Calculated properties

Calculations on LaScCO [R3m, #160] with PBEsol yield a volume of 15 Å3/atom.
Calculations on Cd₄HgS₂Te₃ [Cm, #8] with MACE-MPA-0 (machine-learned potential) yield a lowest ω_opt(Γ) (< 0 if imaginary) of 19.37 cm^-1.